Simulation summary

RPBE ΔSCF on r2SCAN+rVV10 geometries gives a surface Co atom (bonded to 7 Si, and to Si of the adsorbate; 0.5 Å below the adsorbate-free surface's top heavy atom) beside reacted SiH2(NHtBu)2 (split into C8H21N2Si (on Co and Si) and H (on Co and Si)) on bare CoSi2(111), ending in a Si-Co-Si trilayer (coverage 0.91 per nm²) (remark: its lab check passed, but had no case like this; its calibration, in a metal, may not carry over; other products may be lower) a core-level Co 2p3/2 binding energy (from the Fermi level, calibrated to one measured line) of 778.77 eV.
harmonic transition-state theory on rev-vdW-DF2 predicts that the decomposition of the RhCl adsorbate to Rh and Cl adatoms on rhodium (211) (remark: this method missed its lab check on barriers) has a log10 of the forward rate constant in s⁻¹ (200 °C) of 10.4, a log10 of the forward rate constant in s⁻¹ (300 °C) of 10.8, a log10 of the forward rate constant in s⁻¹ (400 °C) of 11.1 and a log10 of the backward rate constant in s⁻¹ (300 °C, per site at unit coverages) of 10.4.
rev-vdW-DF2 gives substitutional Ru on one Si site 2.5 Å below the Si-terminated (112) surface of tetragonal MoSi2 (remark: this method missed its lab check on pure metals) a substitution energy (Ru taken from solid Ru, Si returned to solid Si) of 2.02 eV and a segregation energy (from the like site 4.4 Å deep, negative if this site is favored) of -0.51 eV.
r2SCAN predicts that an O atom (bonded to 1 In, 1 Ga and 1 Zn; 2.95 Å from the defect) at an O vacancy holding one H (charge -1; as H on metal; the missing O was bonded to 2 Ga and 1 Zn; nearest metals Ga at 1.9 Å, Zn at 2.1 Å, Ga at 2.7 Å, Ga at 3.1 Å and Zn at 3.4 Å) in amorphous InGaZnO4 (remark: such values missed their lab check; a learned potential made the glass; it may ionize in a larger cell; metals trap two of the electrons, and in HSE06 such forms are almost never as stable as charge +1) has a quadrupole coupling C_Q of ¹⁷O of 3.69 MHz and a field-gradient asymmetry η of 0.53.
RPBE//rev-vdW-DF2 predicts that hexagonal Cu3P (remark: not checked against measurements) has an energy of formation (from solid Cu and black phosphorus) of -0.03 eV per atom.
PBEsol ΔSCF on r2SCAN+rVV10 geometries predicts that a surface Ru atom (bonded to 2 H and 9 Ru, and to O of the adsorbate; level with the adsorbate-free surface's top heavy atom; one of 3 alike) beside reacted RuO4 (turned into HO4Ru (with H from the slab, on Ru)) on H-covered Ru(0001) (θ = 1 ML, fcc sites) (0.99 nm⁻² coverage) (remark: its lab check passed, but had no case like this; other products may be lower) has a core-level Ru 3d5/2 binding energy (from the Fermi level, calibrated to one measured line) of 279.92 eV and a core-level Ru 3d5/2 binding-energy shift (relative to the substrate's own line) of -0.07 eV.
rev-vdW-DF2//r2SCAN+rVV10 predicts that the reaction O-[C3H9Si]* + TaCl5 → O-TaCl4* + [C3H9Si]Cl at a full inhibitor layer of (dimethylamino)trimethylsilane (bound by SiMe3(NMe2) + H* → SiC3H9* + C2H7N; 2.8 per nm²) on OH-terminated amorphous SiO2 (4.1 OH nm⁻²) (slab cell with a surface area of 1.45 nm²) (remark: not checked against measurements; an unconfirmed saddle; one patch of a glass that a learned potential made; the slab has a lower form) has a transition-state energy (relative to the separated reactants) of 1.20 eV and an activation barrier (from the adsorbed state) of 1.67 eV.
B2GP-PLYP-D3(BJ)//ωB97X-D3(BJ) predicts that gaseous Zn(NEt2)2 (name: bis(diethylamido)zinc) (remark: not checked against measurements; the ion is at best metastable) has an adiabatic electron affinity of -0.27 eV and an anion vertical detachment energy of 0.95 eV.
CCSD(T)//ωB97X-D3(BJ) predicts that the gas-phase electron-impact dissociative ionization ClO3 + e⁻ → O⁺ + ClO2 + 2e⁻ (remark: not checked against measurements) has a thermochemical threshold energy at 0 K of 15.01 eV.
r2SCAN predicts that a F dopant on an O site adjacent to the O vacancy (FO–VO) in zircon-type HfSiO4 (C1-symmetric defect with net charge +1) has a bond length F-Si (at the defect) of 1.792 Å and a net spin moment of 0 μB.
B3LYP-D4/C-PCM gives the second intermediate in the aqueous cleavage of the Si-N bond of Si(OSiH3)(NH2)2-NHSiH3 (a cluster model of silicon oxynitride) by HF2⁻ (3 further explicit waters, etchant at 1 mol/L, associative path; at this point: adduct) a Si-N distance (bond to the leaving group) of 1.956 Å, a Si-F distance (new bond) of 1.714 Å and an angle between the new bond and the bond to the leaving group of 177 degrees.
r2SCAN predicts that an In atom (bonded to 5 O; 3.29 Å from the defect) at an O vacancy holding one H (charge +1; as H on metal; the missing O was bonded to 3 In and 1 Zn; nearest metals In at 1.9 Å, In at 2.5 Å, In at 2.5 Å, Zn at 2.6 Å and In at 3.3 Å) in amorphous In-Ga-Zn oxide (In:Ga:Zn = 5:1:3) (remark: such values missed their lab check, which had only other elements; a learned potential made the glass; includes a lasting rearrangement of the glass) has a quadrupole coupling C_Q of ¹¹⁵In of -273 MHz and a field-gradient asymmetry η of 0.30.
PBE0-D3(BJ)//ωB97X-D3(BJ) gives the gas-phase dissociation AsCl2(NEtMe) → AsCl2 + NEtMe (remark: not checked against measurements) a bond dissociation energy at 0 K of 2.44 eV.
PBE0-D3(BJ)//ωB97X-D3(BJ) gives the gas-phase ion-pair formation e⁻ + V(OMe)4 → V(OMe)3⁺ + OCH3⁻ + e⁻ (remark: not checked against measurements) a thermochemical threshold energy at 0 K of 8.57 eV.
r2SCAN gives orthorhombic antipolar Hf0.5Zr0.5O2 (space group No. 61, Pbca) containing silicon on 6.25% of its cation sites (epitaxially strained to the (001) plane of the polar phase at -3% biaxial strain, in its own lowest-energy orientation, single Hf15Zr15Si2O64 SQS) (remark: not checked against measurements) a shortest edge of the pseudocubic cell of 4.883 Å, a middle edge of the pseudocubic cell of 5.160 Å and a longest edge of the pseudocubic cell of 5.232 Å.
HSE06 on r2SCAN geometries predicts that an extra K atom in amorphous Zr2Al2O7 (charge +1, Fermi level at mid-gap, mean over cells' lowest sites) (remark: not checked against measurements; a learned potential made the glass) has a solution energy (against a free K atom) of -1.60 eV.
rev-vdW-DF2 predicts that the reaction Ti(Cp)* → Ti* + (Cp)* on N/Ti-terminated TiN(100) (remark: this method puts whole depositions too far uphill) has a reaction energy (each species adsorbed separately) of 1.67 eV.
r2SCAN predicts that an extra Al atom in amorphous Ti42Si8N50 (relaxed from the largest voids, mean over sites) (remark: not checked against measurements; a learned potential made the glass) has a solution energy (against bulk Al) of -0.35 eV.
PBEsol on r2SCAN geometries gives one impact of a neutral 25 eV Ar atom on bare Si(100)-p(2×2) surface with asymmetric dimers (incident along the normal, on a line that passes 1.79 Å from Si at the top and 0.84 Å from Si 1.4 Å below the top, slab at 0 K, at the moment of the greatest force on the projectile) (remark: not checked against measurements; one trajectory, not a mean) a potential energy (relative to the slab at rest and the projectile far away) of 8.16 eV.
r2SCAN+rVV10 predicts that the reaction C5H13O2Si* + H2 → C5H14O2Si + H* at a full inhibitor layer of trimethoxy(propyl)silane (bound by Si(nPr)(OMe)3 + H* → SiC5H13O2* + CH4O; 2.5 per nm²) on OH-terminated amorphous HfO2 (6.7 OH nm⁻²) (slab cell with a surface area of 1.19 nm²) (remark: one patch of a glass that a learned potential made; the reference surface relaxed to a lower form) has a length of the new H-O bond in the product of 0.96 Å.
harmonic transition-state theory on rev-vdW-DF2 predicts that the elementary step Al(N(CH3)2)I* → N(CH3)2* + AlI* on Al3Ta(110) (Al termination) (remark: this method missed its lab check on barriers; the surface itself rearranges) has a log10 of the backward rate constant in s⁻¹ (300 °C, per site at unit coverages) of 8.7.
harmonic transition-state theory on r2SCAN+rVV10//rev-vdW-DF2 predicts that the reaction H2* + F* → HF* + H* on Al-terminated Al3Ti(110) (remark: the same calculation in rev-vdW-DF2 missed its lab check on barriers; the saddle has no imaginary mode on a rigid slab; DFT didn't follow the whole path) has a log10 of the forward rate constant in s⁻¹ (200 °C, per site at unit coverages) of -3.8, a log10 of the forward rate constant in s⁻¹ (300 °C, per site at unit coverages) of -1.6, a log10 of the forward rate constant in s⁻¹ (400 °C, per site at unit coverages) of 0.0 and a log10 of the backward rate constant in s⁻¹ (300 °C, per site at unit coverages) of 10.7.
DLPNO-CCSD(T)/CBS//B3LYP-D4 plus ωB97M-V/SMD solvation gives F⁻-mediated splitting of SiF3-SnH3 (SiGeSn model cluster) at its Si–Sn bond under aqueous conditions (microsolvated by 3 extra waters, 1 mol/L etchant, associative route) (remark: this method missed its lab check; no saddle was found, so a constrained structure stands in for it) a Gibbs energy of the first transition state relative to the separated reactants (Si-F forms, 25 °C) of 30.9 kJ/mol.
optB86b-vdW predicts that a bilayer of α-In2Se3-type In2S3 (fourfold side down) in AbBcA CbBaC stacking (registry given bottom first, anions in caps) (remark: not checked against measurements; rough, as the gap is nearly or fully closed; a layer's own planes slip at some shifts, so it may keep its form only by symmetry; sensitive to the choice of valence shells) has an energy relative to AbBcA BaAcB stacking of 0.34 meV per unit cell and an interlayer spacing between the facing atomic planes of 2.912 Å.
rev-vdW-DF2 predicts that Ti(CH3NCH2)(N(CH3)2)2Cp adsorbed on Si-terminated TiSi(210) (axes b < c < a) (remark: some starts fell apart, so it may be short-lived) has a longest C-C bond length within the adsorbate of 1.42 Å.
ωB97M-V//ωB97X-D3(BJ) gives gaseous RuCl(OH) (name: chloro(hydroxo)ruthenium) a Ru 4d share of the orbital emptied by vertical ionization of 100 % and a root-mean-square radius of the orbital emptied by vertical ionization of 1.0 Å.
ωB97X-D3(BJ) predicts that the transition state of the gas-phase ligand exchange Rh(cod)Cp + AlH3 → RhH(cod) + AlH2Cp (singlet path, step 1 of 2; cod: 1,5-cyclooctadiene) has a Al-C distance (bond that the reaction forms) of 2.28 Å and a Al-C Mayer bond order (bond that the reaction forms) of 0.46.
transition-state theory on ωB97M(2)//PBE0-D3(BJ) gives the gas-phase reaction HfCl3(OiPr) → HfCl3(OH) + propene (remark: not checked against measurements) a log10 of the high-pressure rate constant in s⁻¹ (200 °C) of -12.5, a log10 of the high-pressure rate constant in s⁻¹ (300 °C) of -7.9 and a log10 of the high-pressure rate constant in s⁻¹ (400 °C) of -4.7.
ωB97M-V/SMD//B3LYP-D4 gives the aqueous-phase H2O2 oxidation of the Si(SiH3)2(OH)-SiH3 cluster model of Si at its Si-Si bond (microsolvated by 2 additional H2O, c(etchant) = 1 mol/L, oxidation in multiple steps) (remark: this method missed its lab check) a gas-phase electronic part of the Gibbs energy barrier at 25 °C of 83.4 kJ/mol, a continuum solvation part of the Gibbs energy barrier at 25 °C of -27.8 kJ/mol, a zero-point part of the Gibbs energy barrier at 25 °C of -1.7 kJ/mol, a thermal enthalpy part of the Gibbs energy barrier at 25 °C of -3.1 kJ/mol and an entropic (-TΔS) part of the Gibbs energy barrier at 25 °C of 57.5 kJ/mol.
rev-vdW-DF2 predicts that a single Nb_Al defect 5.8 Å beneath the Al-terminated RuAl(100) surface has a height of Nb above the clean surface's top atoms of -5.77 Å, a displacement of Nb from the lattice site of 0.03 Å, a distance from Nb to the nearest Ru of 2.62 Å, a distance from Nb to the nearest Al of 3.00 Å, a Bader charge of Nb of 1.24 e and a largest displacement of a host atom of 0.07 Å.
LC-ωPBE-D3(BJ)/SMD//B3LYP-D4 predicts that the conversion of H2O2 and SiH(SiH3)3 to SiH(OOH)(SiH3)2 and SiH4 in an aqueous medium (pure water as a continuum only, non-dissociated solutes at 1 mol/L) (remark: checked against only a few measurements) has a Gibbs energy of reaction at 25 °C of -28.4 kJ/mol.
B2GP-PLYP-D3(BJ)//ωB97X-D3(BJ) predicts that the gas-phase dissociative electron attachment e⁻ + PhCHO → C7H5O (SMILES O=[C]c1ccccc1) + H⁻ (parent molecule: benzaldehyde) (remark: not checked against measurements) has a thermochemical threshold energy at 0 K of 3.25 eV.